Calculated properties

## conversion of surface-bound cyclo[CCHCH₂CHCHCHCHCH] to cyclo[CCCH₂CHCHCHCHCH] by O adatoms, with OH* as co-product, on Cu(111)
RPBE//rev-vdW-DF2 results
activation barrier from the separately adsorbed reactants: 0.75 eV

## the reaction SiICH2CHCH2* → CH2CHCH2* + SiI* on Si-terminated IrSi(011) (axes b < a < c)
optB88-vdW//rev-vdW-DF2 results
remark: the same calculation in rev-vdW-DF2 missed its lab check
activation barrier from the adsorbed reactant: 0.92 eV

## amorphous In-Ga-Zn oxide (In:Ga:Zn = 4:1:1), In atom (bonded to 6 O; 3.38 Å from the defect) at interstitial H (charge -1; as a hydroxyl; nearest metals In at 2.4 Å, In at 2.5 Å, In at 2.8 Å, In at 2.9 Å and In at 2.9 Å)
r2SCAN meta-GGA results
remark: not checked against measurements; a learned potential made the glass; it may ionize in a larger cell; metals trap two of the electrons, and in HSE06 such forms are almost never as stable as charge +1; includes a lasting rearrangement of the glass; without the cell's charged background, about 0.2 eV higher per unit of positive charge; with the core hole its sign may differ
initial-state In 1s binding-energy shift (relative to its element's mean in the defect-free film): 0.18 eV
initial-state In 1s binding-energy shift (relative to the same atom without the defect): 0.03 eV

## tetragonal P42/nmc HfO₂ with La and Ta substituting 3.12% and 3.12% of the cations, respectively, σ = 0, single SQS configuration, Hf₃₀LaTaO₆₄
r²SCAN+rVV10 results
remark: the tetragonal cell is distorted, and is tetragonal only on average
mean Born effective charge of La: 4.23 e
mean Born effective charge of Hf: 5.25 e
mean Born effective charge of Ta: 6.13 e
mean Born effective charge of O: -2.62 e

## He + Au system (two neutral atoms in free space), lowest electronic state found, relative to the separated-atom limit
scalar-relativistic r²SCAN results
remark: not checked against measurements
interaction energy (2.4 Å apart): 0.137 eV
interaction energy (2.6 Å apart): 0.074 eV
interaction energy (2.8 Å apart): 0.038 eV

## GaP, interstitial Li, ground-state configuration along the migration path
DFT (PBEsol) results
remark: not checked against measurements
relaxation volume (charge +1, Fermi level at the valence band top): 8.7 Å³
relaxation volume (charge +1, Fermi level at the conduction band bottom): 5.3 Å³

## cubic Nb (Im3̄m), slip by [001] on (110)
r2SCAN meta-GGA results
remark: not checked against measurements
unstable stacking fault energy (relaxed only along the normal): 1377 mJ/m²
fraction of the slip at the energy's maximum (relaxed only along the normal): 0.5
greatest restoring stress (relaxed only along the normal): 14.58 GPa

## rearranged form of α-cristobalite SiO2(101) with NH2, after replacing 2.5 NH2 per nm² by Cl, 1.63 nm^2 surface supercell
r²SCAN+rVV10 results
remark: the surface is metastable, as it has a lower form
highest occupied level of the slab's upper half (relative to vacuum): -6.56 eV
lowest unoccupied level of the slab's upper half (relative to vacuum): -1.14 eV

## bare W(110), reaction Mo(cht)(CO)3 → C10H7MoO3* + H* (by C-H scission; Mo(cht)(CO)3 = tricarbonyl(cycloheptatriene)molybdenum) at a full inhibitor layer of aniline (bound by aniline → C6H6N* + ½ H2; 2.0 per nm²), less one molecule per cell,, 1.48 nm² cell, gas at 10 Pa
transition-state theory on rev-vdW-DF2//r²SCAN+rVV10 results
remark: not checked against measurements; with estimated vibrations
Arrhenius activation energy of the reaction from the adsorbed state (250 °C): 0.22 eV
log10 of the rate constant of the reaction from the adsorbed state in s⁻¹ (250 °C): 11.0
log10 of the reverse rate constant in s⁻¹ (250 °C): 4.2
log10 of the reaction probability per collision (250 °C): 0.0

## TiSi2 (Fddd), C54 structure, axes b < a < c, in shear on (001) along [110], other stresses relaxed
RPBE results
true shear stress (at 21% shear strain): 14.3 GPa
true shear stress (at 23.4% shear strain): 14.7 GPa
true shear stress (at 24.5% shear strain): 14.7 GPa
true shear stress (at 25.4% shear strain): 14.4 GPa
true shear stress (at 26.2% shear strain): 13.9 GPa
true shear stress (at 28% shear strain): 12.0 GPa

## monoclinic HfO₂, vanadium dopant on a Hf site, q = +1, without scattering by free carriers, defect density 1e20 cm^-3, a < b < c setting
r²SCAN + T-matrix and Boltzmann transport results
remark: this method missed its lab check on dopants that give free carriers; the defect's scattering is probably a little low; the host's anharmonic force constants fit less well than usual
lattice thermal conductivity at 300 K (along a): 11.0 W/(m K)
lattice thermal conductivity at 300 K (along b): 12.0 W/(m K)
lattice thermal conductivity at 300 K (perpendicular to a and b): 9.43 W/(m K)

## homogeneous gas reaction RhCl₃ + SiH₃ → RhCl₂ + SiH₃Cl (abstraction route)
ωB97X-D3(BJ) results
remark: a ground state's spin is unsure
reaction entropy at 298 K and 1 bar: -8.9 J/(mol K)
zero-point contribution to the reaction enthalpy: 9.3 kJ/mol

## amorphous In-Ga-Zn oxide (In:Ga:Zn = 10:1:1), In atom (bonded to 5 O and 1 H; to 5 O without the defect; 2.12 Å from the defect) at interstitial H (charge -1; as H on metal; nearest metals In at 1.8 Å, In at 2.1 Å, In at 2.8 Å, In at 2.8 Å and In at 2.8 Å)
r2SCAN meta-GGA results
remark: such values missed their lab check, which had only other elements; a learned potential made the glass; usually not the lowest form at this charge; the sign means little, as η is near 1
quadrupole coupling C_Q of ¹¹⁵In: -176 MHz
field-gradient asymmetry η: 0.99

## gas-phase reaction Al(N(CH3)2)2(iPr-amd) → Al(CH3CH(CH3)NC(CH2)NCH(CH3)CH3)(N(CH3)2) + HN(CH3)2, iPr-amd: N,N'-diisopropylacetamidinate
CCSD(T)//PBE0-D3(BJ) results
remark: the same calculation in ωB97M-V missed its lab check on main-group barriers; the saddle lies below the separated products
activation enthalpy at 298 K (one step): 170.6 kJ/mol

## reaction of adsorbed Al(CH₃CH(CH₂)CH₃)2 with adsorbed RhCl(CO)₂ to give adsorbed Al(CH₃CH(CH₂)CH₃)2Cl and Rh(CO)₂ on the Al/Rh-terminated (110) surface of RhAl
optB88-vdW//rev-vdW-DF2 results
remark: this method puts whole depositions too far uphill; an adsorbate has partly split
reaction energy (each species adsorbed separately): -0.69 eV

## amorphous In-Ga-Zn-O (In:Ga:Zn = 1:3:6), Ga atom (neighbours O at 1.84, 1.85 and 1.93 Å; nearest metal Zn at 2.99 Å; 1.85 Å from the defect) with the most spin in its sphere at an O vacancy (charge +1; the missing O was bonded to 2 Ga and 2 Zn; nearest metals Ga at 1.8 Å, Zn at 1.9 Å, Ga at 2.4 Å, Zn at 2.4 Å and Ga at 3.5 Å)
LAK on r²SCAN geometries results
remark: a learned potential made the glass; this form is never the stable one in HSE06
net s spin on the atom (in its PAW sphere): 0.134 electrons
net p spin on the atom (in its PAW sphere): 0.114 electrons
net d spin on the atom (in its PAW sphere): 0.003 electrons

## fully passivated Ge(100)-2×1 with one OH on each dimer atom along one side of the row and one H on each along the other, band of the rock of CH3 bonded to N (mixed with the antisymmetric deformation of CH3 bonded to N; the highest in wavenumber of 3 such; 3 modes per cell) at the reacting site after the step O-H* + Hf(NMe2)4 → O-Hf(NMe2)3* + HNMe2, supercell cross-section 1.3 nm²
rev-vdW-DF2 results
remark: the product may have lower forms
harmonic wavenumber (intensity-weighted mean): 1237 cm-1

## β-phase Si₃N₄(0001) covered by 6.0 OH and 6.0 NH per nm², reaction O-[C3H9Si]* + MoCl5 → O-MoCl4* + [C3H9Si]Cl at a full inhibitor layer of (dimethylamino)trimethylsilane (bound by SiMe3(NMe2) + H* → SiC3H9* + C2H7N; 2.0 per nm²), less one molecule per cell,, simulation cell cross-section 1.50 nm²
r²SCAN+rVV10 results
remark: an unconfirmed saddle; the slab has a lower form
Bader charge of the reacting O atom at the transition state: -1.52 e
Bader charge of the reacting Si atom at the transition state: 2.90 e
Bader charge of the reacting Mo atom at the transition state: 1.91 e
Bader charge of the reacting Cl atom at the transition state: -0.71 e

## wz-AlN, (0001) film, equibiaxial strain +2% (tensile positive)
r2SCAN meta-GGA results
remark: not checked against measurements
longitudinal sound speed along c at open circuit: 10.72 km/s

## Na single atom on defective free-standing 1H-WS₂ monolayer with a seven-atom vacancy (1 W + its 6 S neighbours), transition state for permeation through the layer
r²SCAN+rVV10 results
distance from the sheet's mid-plane: 0.00 Å
Bader charge of Na: 0.76 e
Hirshfeld moment of Na: 0.12 μB
net spin moment: 5 μB
shortest Na-W distance: 3.13 Å
deformation energy of the sheet: 0.04 eV

## He + Ba system (two neutral atoms in free space), lowest state identified, atoms colliding head-on, vs. initial relative kinetic energy
scalar-relativistic r²SCAN results
remark: not checked against measurements
distance of closest approach (at 1 eV): 2.068 Å
distance of closest approach (at 3 eV): 1.720 Å
distance of closest approach (at 10 eV): 1.356 Å
distance of closest approach (at 30 eV): 1.021 Å
distance of closest approach (at 100 eV): 0.717 Å
distance of closest approach (at 300 eV): 0.4878 Å

## loss of Cl⁻ from YCl₂I on gas-phase electron attachment to leave neutral YClI
PBE0-D3(BJ)//ωB97X-D3(BJ) results
remark: not checked against measurements
thermochemical threshold energy at 0 K: 1.74 eV

## dissociative electron ionisation of an isolated MoOBr₄ molecule into MoOBr₃⁺, atomic bromine and 2 outgoing electrons
CCSD(T)//ωB97X-D3(BJ) results
remark: not checked against measurements; some of this molecule's thresholds have a large triples correction
thermochemical threshold energy at 0 K: 9.63 eV

## a free-standing (010) film of 6 cation layers cut from polar orthorhombic (Pca21) Hf0.5Zr0.5O2, polar axis c, Hf and Zr in alternate planes, 2×1 cell, bare
r²SCAN+rVV10 results
remark: not checked against measurements
effective coordination number in cation layer 1 (counted from the surface, mean of both faces): 5.1
effective coordination number in cation layer 2 (counted from the surface, mean of both faces): 6.6
effective coordination number in cation layer 3 (counted from the surface, mean of both faces): 6.7

## amorphous oxide of In and Zn in the atomic ratio 1:5, O atom (bonded to 4 Zn; 3.51 Å from the defect) at interstitial H (charge +1; as a hydroxyl; nearest metals Zn at 2.5 Å, Zn at 2.5 Å, Zn at 2.5 Å, Zn at 2.6 Å and Zn at 2.7 Å)
r2SCAN meta-GGA results
remark: such values missed their lab check; a learned potential made the glass
quadrupole coupling C_Q of ¹⁷O: -2.42 MHz
field-gradient asymmetry η: 0.61

## gaseous MoCl4(NH2), name: amidotetrachloromolybdenum
r²SCAN-D4//ωB97X-D3(BJ) results
remark: not checked against measurements
vertical ionization energy: 8.74 eV
adiabatic ionization energy: 8.68 eV
vertical electron affinity: 3.08 eV
adiabatic electron affinity: 3.43 eV
anion vertical detachment energy: 3.53 eV

## In at the Σ7 symmetric tilt grain boundary with [0001] tilt axis and (213̄0) boundary plane in hcp Ru, lowest-energy site, one solute atom per 0.61 nm²
r2SCAN meta-GGA results
shortest In-Ru distance from the solute: 2.73 Å
Bader charge of the In solute: 0.63 e
Voronoi volume of the In solute: 17.7 Å³

## ScCl₃ + SiH₂Cl₂ → Sc(SiHCl₂)Cl₂ + HCl (silylation, gas phase)
PBE0-D3(BJ)//ωB97X-D3(BJ) results
remark: not checked against measurements
reaction enthalpy at 298 K: 144.8 kJ/mol

## α-Al₂O₃ (0001), clean surface, reaction AlCl3(py)* + 3 H* (on O) → Al vacancy holding 3 H + AlCl3(py)(g) (py = pyridine) at a top Al atom (originally bonded to 3 O), 1.37 nm^2 surface supercell
HSE06-D3(BJ)//r²SCAN+rVV10 results
remark: not checked against measurements; a state may be metastable
desorption energy of the etch product: 2.60 eV

## one Zn atom on free-standing monolayer 1H-TaS2 with one Ta vacancy, where it lands
rev-vdW-DF2 results
Bader charge of Zn: 0.77 e
Hirshfeld moment of Zn: 0.00 μB
net spin moment: 0 μB
shortest Zn-S distance: 2.19 Å

## amorphous In-Ga-Zn-O (In:Ga:Zn = 2:1:2), H atom (neighbours Zn at 1.62 Å (which has 3 O), In at 2.06 Å (4 O); nearest O at 2.48 and 2.49 Å) at interstitial H (charge -1; as H on metal; nearest metals Zn at 1.6 Å, In at 2.1 Å, Zn at 2.5 Å, Ga at 2.5 Å and Zn at 3.2 Å)
LAK on r²SCAN geometries results
remark: such values missed their lab check, which had only other elements; a learned potential made the glass; usually not the lowest form at this charge; includes a lasting rearrangement of the glass
quadrupole coupling C_Q of ²H: 0.063 MHz
field-gradient asymmetry η: 0.30

## Al(N(CH₃)₃) adsorbed on Al/Ni-terminated NiAl(110)
rev-vdW-DF2 results
shortest bond from adsorbate Al to surface Ni: 2.29 Å
shortest bond from adsorbate Al to surface Al: 2.65 Å
Al-N bond length within the adsorbate: 2.03 Å
C-N bond length within the adsorbate: 1.49 Å